{"formula": "ZrSnGe", "sg": "Cmcm", "xc": "the Boltzmann equation for a metal (on r²SCAN's electron-phonon coupling, with PBEsol's spin-orbit correction)", "conduction-electron mean free path at room temperature calculated with r2SCAN plus any correction for spin-orbit interaction [nm]": 7.5, "phonon-limited electrical resistivity at room temperature (r2SCAN, including any spin-orbit correction) [micro-ohm cm]": 36.09, "300 K resistivity of 8-nm-wide square nanowires from r2SCAN, corrected for spin-orbit interaction where applicable [micro-ohm cm]": 49.8, "r2SCAN Drude scattering time τ of electrons at room temperature, including any SOC correction [fs]": 11.8, "ratio of the resistivity along the least conductive direction to that along the most conductive": 3.39, "phonon-limited electrical resistivity at room temperature in the lowest-resistivity direction [micro-ohm cm]": 26.88}
{"formula": "Zr3N", "sg": "R-3c", "xc": "phonons alone in r²SCAN, at 300 K", "conduction-electron mean free path at room temperature calculated with r2SCAN plus any correction for spin-orbit interaction [nm]": 2.6, "phonon contribution to the electrical resistivity at room temperature [micro-ohm cm]": 65.36}
{"formula": "mitrofanovite Pt3Te4", "xc": "the Boltzmann equation for a metal (on r²SCAN's electron-phonon coupling, with PBEsol's spin-orbit correction)", "conduction-electron mean free path at room temperature calculated with r2SCAN plus any correction for spin-orbit interaction [nm]": 10.1, "phonon-limited electrical resistivity at room temperature (r2SCAN, including any spin-orbit correction) [micro-ohm cm]": 23.35, "300 K resistivity of 8-nm-wide square nanowires from r2SCAN, corrected for spin-orbit interaction where applicable [micro-ohm cm]": 35.6, "r2SCAN Drude scattering time τ of electrons at room temperature, including any SOC correction [fs]": 14.8, "ratio of the resistivity along the least conductive direction to that along the most conductive": 3.73, "phonon-limited electrical resistivity at room temperature in the lowest-resistivity direction [micro-ohm cm]": 17.65}
{"formula": "Sc8As4S3", "sg": "C2/m", "xc": "phonons alone in r²SCAN, at 300 K", "conduction-electron mean free path at room temperature calculated with r2SCAN plus any correction for spin-orbit interaction [nm]": 5.9, "phonon contribution to the electrical resistivity at room temperature [micro-ohm cm]": 44.92}
{"formula": "Sc4BiS2", "sg": "Cmcm", "xc": "the Boltzmann equation for a metal (on r²SCAN's electron-phonon coupling, with PBEsol's spin-orbit correction)", "conduction-electron mean free path at room temperature calculated with r2SCAN plus any correction for spin-orbit interaction [nm]": 4.9, "phonon-limited electrical resistivity at room temperature (r2SCAN, including any spin-orbit correction) [micro-ohm cm]": 77.89, "300 K resistivity of 8-nm-wide square nanowires from r2SCAN, corrected for spin-orbit interaction where applicable [micro-ohm cm]": 77.5, "r2SCAN Drude scattering time τ of electrons at room temperature, including any SOC correction [fs]": 14.7, "ratio of the resistivity along the least conductive direction to that along the most conductive": 1.86, "phonon-limited electrical resistivity at room temperature in the lowest-resistivity direction [micro-ohm cm]": 58.97}
{"formula": "ScMg3Au2", "sg": "Pmc21", "xc": "the Boltzmann equation for a metal (on r²SCAN's electron-phonon coupling, with PBEsol's spin-orbit correction)", "conduction-electron mean free path at room temperature calculated with r2SCAN plus any correction for spin-orbit interaction [nm]": 5.2, "phonon-limited electrical resistivity at room temperature (r2SCAN, including any spin-orbit correction) [micro-ohm cm]": 38.32, "300 K resistivity of 8-nm-wide square nanowires from r2SCAN, corrected for spin-orbit interaction where applicable [micro-ohm cm]": 35.7, "r2SCAN Drude scattering time τ of electrons at room temperature, including any SOC correction [fs]": 10.2, "ratio of the resistivity along the least conductive direction to that along the most conductive": 2.38, "phonon-limited electrical resistivity at room temperature in the lowest-resistivity direction [micro-ohm cm]": 26.01}
{"formula": "La3YO", "sg": "Pm-3m", "xc": "phonons alone in r²SCAN, at 300 K", "conduction-electron mean free path at room temperature calculated with r2SCAN plus any correction for spin-orbit interaction [nm]": 4.3, "phonon contribution to the electrical resistivity at room temperature [micro-ohm cm]": 37.61}
{"formula": "β-MoNi4", "xc": "phonons alone in r²SCAN, at 300 K", "conduction-electron mean free path at room temperature calculated with r2SCAN plus any correction for spin-orbit interaction [nm]": 3.8, "phonon-limited electrical resistivity at room temperature (r2SCAN, including any spin-orbit correction) [micro-ohm cm]": 33.51}
{"formula": "Cu2Al3", "sg": "P-3m1", "xc": "phonons alone in r²SCAN, at 300 K", "conduction-electron mean free path at room temperature calculated with r2SCAN plus any correction for spin-orbit interaction [nm]": 22.4, "phonon contribution to the electrical resistivity at room temperature [micro-ohm cm]": 6.58}
{"formula": "L21 Cu2TiIn", "xc": "phonons alone in r²SCAN, at 300 K", "conduction-electron mean free path at room temperature calculated with r2SCAN plus any correction for spin-orbit interaction [nm]": 6.9, "phonon-limited electrical resistivity at room temperature (r2SCAN, including any spin-orbit correction) [micro-ohm cm]": 18.41}
{"formula": "Zr4ON3", "sg": "Cmmm", "xc": "phonons alone in r²SCAN, at 300 K", "conduction-electron mean free path at room temperature calculated with r2SCAN plus any correction for spin-orbit interaction [nm]": 3.7, "phonon contribution to the electrical resistivity at room temperature [micro-ohm cm]": 28.86}
{"formula": "BeHfTe", "sg": "Cmcm", "xc": "the Boltzmann equation for a metal (on r²SCAN's electron-phonon coupling, with PBEsol's spin-orbit correction)", "conduction-electron mean free path at room temperature calculated with r2SCAN plus any correction for spin-orbit interaction [nm]": 11.6, "phonon-limited electrical resistivity at room temperature (r2SCAN, including any spin-orbit correction) [micro-ohm cm]": 32.10, "300 K resistivity of 8-nm-wide square nanowires from r2SCAN, corrected for spin-orbit interaction where applicable [micro-ohm cm]": 32.7, "r2SCAN Drude scattering time τ of electrons at room temperature, including any SOC correction [fs]": 17.1, "ratio of the resistivity along the least conductive direction to that along the most conductive": 15.03, "phonon-limited electrical resistivity at room temperature in the lowest-resistivity direction [micro-ohm cm]": 19.72}
{"formula": "HfZr4N5", "sg": "I4/m", "xc": "the Boltzmann equation for a metal (on r²SCAN's electron-phonon coupling, with PBEsol's spin-orbit correction)", "conduction-electron mean free path at room temperature calculated with r2SCAN plus any correction for spin-orbit interaction [nm]": 4.6, "phonon contribution to the electrical resistivity at room temperature [micro-ohm cm]": 17.38, "300 K resistivity of 8-nm-wide square nanowires from r2SCAN, corrected for spin-orbit interaction where applicable [micro-ohm cm]": 21.7, "r2SCAN Drude scattering time τ of electrons at room temperature, including any SOC correction [fs]": 4.5, "ρ_max/ρ_min over directions (r2SCAN, SOC-corrected where applicable)": 1.19, "lowest principal value of ρe-ph at room temperature from r2SCAN with any correction for spin-orbit interaction [micro-ohm cm]": 15.52}
{"formula": "InSnSb", "sg": "P3m1", "xc": "the Boltzmann equation for a metal (on r²SCAN's electron-phonon coupling, with PBEsol's spin-orbit correction)", "conduction-electron mean free path at room temperature calculated with r2SCAN plus any correction for spin-orbit interaction [nm]": 8.2, "phonon-limited electrical resistivity at room temperature (r2SCAN, including any spin-orbit correction) [micro-ohm cm]": 21.13, "300 K resistivity of 8-nm-wide square nanowires from r2SCAN, corrected for spin-orbit interaction where applicable [micro-ohm cm]": 40.8, "r2SCAN Drude scattering time τ of electrons at room temperature, including any SOC correction [fs]": 6.6, "ratio of the resistivity along the least conductive direction to that along the most conductive": 1.13, "phonon-limited electrical resistivity at room temperature in the lowest-resistivity direction [micro-ohm cm]": 19.54}
{"formula": "CaHo2Zn3", "sg": "P4/mmm", "xc": "phonons alone in r²SCAN, at 300 K", "conduction-electron mean free path at room temperature calculated with r2SCAN plus any correction for spin-orbit interaction [nm]": 3.7, "phonon contribution to the electrical resistivity at room temperature [micro-ohm cm]": 42.91}
{"formula": "V2B3", "sg": "Cmcm", "xc": "phonons alone in r²SCAN, at 300 K", "conduction-electron mean free path at room temperature calculated with r2SCAN plus any correction for spin-orbit interaction [nm]": 8.6, "phonon contribution to the electrical resistivity at room temperature [micro-ohm cm]": 13.00}
{"formula": "YRh2Si2", "sg": "I4/mmm", "xc": "phonons alone in r²SCAN, at 300 K", "conduction-electron mean free path at room temperature calculated with r2SCAN plus any correction for spin-orbit interaction [nm]": 9.5, "phonon contribution to the electrical resistivity at room temperature [micro-ohm cm]": 18.75}
{"formula": "BiIn4Te3", "sg": "I4/mmm", "xc": "the Boltzmann equation for a metal (on r²SCAN's electron-phonon coupling, with PBEsol's spin-orbit correction)", "conduction-electron mean free path at room temperature calculated with r2SCAN plus any correction for spin-orbit interaction [nm]": 6.5, "phonon-limited electrical resistivity at room temperature (r2SCAN, including any spin-orbit correction) [micro-ohm cm]": 24.67, "300 K resistivity of 8-nm-wide square nanowires from r2SCAN, corrected for spin-orbit interaction where applicable [micro-ohm cm]": 34.6, "r2SCAN Drude scattering time τ of electrons at room temperature, including any SOC correction [fs]": 6.3, "ratio of the resistivity along the least conductive direction to that along the most conductive": 1.19, "phonon-limited electrical resistivity at room temperature in the lowest-resistivity direction [micro-ohm cm]": 23.35}
{"formula": "ZrB", "sg": "R-3m", "xc": "phonons alone in r²SCAN, at 300 K", "conduction-electron mean free path at room temperature calculated with r2SCAN plus any correction for spin-orbit interaction [nm]": 11.0, "phonon-limited electrical resistivity at room temperature (r2SCAN, including any spin-orbit correction) [micro-ohm cm]": 17.28}
{"formula": "La3HfPd12", "sg": "P4/mmm", "xc": "the Boltzmann equation for a metal (on r²SCAN's electron-phonon coupling, with PBEsol's spin-orbit correction)", "conduction-electron mean free path at room temperature calculated with r2SCAN plus any correction for spin-orbit interaction [nm]": 24.4, "phonon contribution to the electrical resistivity at room temperature [micro-ohm cm]": 11.03, "300 K resistivity of 8-nm-wide square nanowires from r2SCAN, corrected for spin-orbit interaction where applicable [micro-ohm cm]": 19.2, "r2SCAN Drude scattering time τ of electrons at room temperature, including any SOC correction [fs]": 32.2, "ρ_max/ρ_min over directions (r2SCAN, SOC-corrected where applicable)": 1.11, "lowest principal value of ρe-ph at room temperature from r2SCAN with any correction for spin-orbit interaction [micro-ohm cm]": 10.67}
{"formula": "Y3InN", "sg": "Pm-3m", "xc": "phonons alone in r²SCAN, at 300 K", "conduction-electron mean free path at room temperature calculated with r2SCAN plus any correction for spin-orbit interaction [nm]": 9.8, "phonon contribution to the electrical resistivity at room temperature [micro-ohm cm]": 24.85}
{"formula": "Sc3ZnO", "sg": "Pm-3m", "xc": "phonons alone in r²SCAN, at 300 K", "conduction-electron mean free path at room temperature calculated with r2SCAN plus any correction for spin-orbit interaction [nm]": 9.2, "phonon-limited electrical resistivity at room temperature (r2SCAN, including any spin-orbit correction) [micro-ohm cm]": 23.69}
{"formula": "ScNbRu2", "sg": "Fm-3m", "xc": "phonons alone in r²SCAN, at 300 K", "conduction-electron mean free path at room temperature calculated with r2SCAN plus any correction for spin-orbit interaction [nm]": 57.0, "phonon-limited electrical resistivity at room temperature (r2SCAN, including any spin-orbit correction) [micro-ohm cm]": 8.65}
{"formula": "Cu5GeP", "sg": "P4/mmm", "xc": "phonons alone in r²SCAN, at 300 K", "conduction-electron mean free path at room temperature calculated with r2SCAN plus any correction for spin-orbit interaction [nm]": 12.1, "phonon-limited electrical resistivity at room temperature (r2SCAN, including any spin-orbit correction) [micro-ohm cm]": 9.84}
{"formula": "TlCu4S3", "sg": "P4/mmm", "xc": "the Boltzmann equation for a metal (on r²SCAN's electron-phonon coupling, with PBEsol's spin-orbit correction)", "conduction-electron mean free path at room temperature calculated with r2SCAN plus any correction for spin-orbit interaction [nm]": 2.9, "phonon-limited electrical resistivity at room temperature (r2SCAN, including any spin-orbit correction) [micro-ohm cm]": 101.25, "300 K resistivity of 8-nm-wide square nanowires from r2SCAN, corrected for spin-orbit interaction where applicable [micro-ohm cm]": 101.2, "Drude relaxation time at room temperature [fs]": 10.0, "ρ_max/ρ_min over directions (r2SCAN, SOC-corrected where applicable)": 5.02, "lowest principal value of ρe-ph at room temperature from r2SCAN with any correction for spin-orbit interaction [micro-ohm cm]": 74.23}
{"formula": "EuGe2-type SrGe2", "xc": "phonons alone in r²SCAN, at 300 K", "conduction-electron mean free path at room temperature calculated with r2SCAN plus any correction for spin-orbit interaction [nm]": 28.5, "phonon-limited electrical resistivity at room temperature (r2SCAN, including any spin-orbit correction) [micro-ohm cm]": 56.20}
{"formula": "HfZr2C2", "sg": "C2/c", "xc": "the Boltzmann equation for a metal (on r²SCAN's electron-phonon coupling, with PBEsol's spin-orbit correction)", "conduction-electron mean free path at room temperature calculated with r2SCAN plus any correction for spin-orbit interaction [nm]": 5.8, "phonon-limited electrical resistivity at room temperature (r2SCAN, including any spin-orbit correction) [micro-ohm cm]": 31.45, "300 K resistivity of 8-nm-wide square nanowires from r2SCAN, corrected for spin-orbit interaction where applicable [micro-ohm cm]": 38.9, "r2SCAN Drude scattering time τ of electrons at room temperature, including any SOC correction [fs]": 11.6, "ρ_max/ρ_min over directions (r2SCAN, SOC-corrected where applicable)": 1.90, "lowest principal value of ρe-ph at room temperature from r2SCAN with any correction for spin-orbit interaction [micro-ohm cm]": 26.21}
{"formula": "AgI2", "sg": "C2/m", "xc": "the Boltzmann equation for a metal (on r²SCAN's electron-phonon coupling, with PBEsol's spin-orbit correction)", "conduction-electron mean free path at room temperature calculated with r2SCAN plus any correction for spin-orbit interaction [nm]": 3.2, "phonon-limited electrical resistivity at room temperature (r2SCAN, including any spin-orbit correction) [micro-ohm cm]": 79.55, "300 K resistivity of 8-nm-wide square nanowires from r2SCAN, corrected for spin-orbit interaction where applicable [micro-ohm cm]": 90.1, "Drude relaxation time at room temperature [fs]": 5.66, "ρ_max/ρ_min over directions (r2SCAN, SOC-corrected where applicable)": 74.57, "lowest principal value of ρe-ph at room temperature from r2SCAN with any correction for spin-orbit interaction [micro-ohm cm]": 43.51}
{"formula": "ordered Zr0.5Ti0.5Si", "sg": "Pmn21", "xc": "phonons alone in r²SCAN, at 300 K", "conduction-electron mean free path at room temperature calculated with r2SCAN plus any correction for spin-orbit interaction [nm]": 15.3, "phonon-limited electrical resistivity at room temperature (r2SCAN, including any spin-orbit correction) [micro-ohm cm]": 22.42}
{"formula": "YPd7As2", "sg": "I4/mmm", "xc": "phonons alone in r²SCAN, at 300 K", "conduction-electron mean free path at room temperature calculated with r2SCAN plus any correction for spin-orbit interaction [nm]": 9.1, "phonon contribution to the electrical resistivity at room temperature [micro-ohm cm]": 26.70}
{"formula": "LaPdIn5", "sg": "P4/mmm", "xc": "phonons alone in r²SCAN, at 300 K", "conduction-electron mean free path at room temperature calculated with r2SCAN plus any correction for spin-orbit interaction [nm]": 8.4, "phonon contribution to the electrical resistivity at room temperature [micro-ohm cm]": 18.04}
{"formula": "Ti3In2N", "sg": "P4132", "xc": "phonons alone in r²SCAN, at 300 K", "conduction-electron mean free path at room temperature calculated with r2SCAN plus any correction for spin-orbit interaction [nm]": 3.5, "phonon-limited electrical resistivity at room temperature (r2SCAN, including any spin-orbit correction) [micro-ohm cm]": 81.32}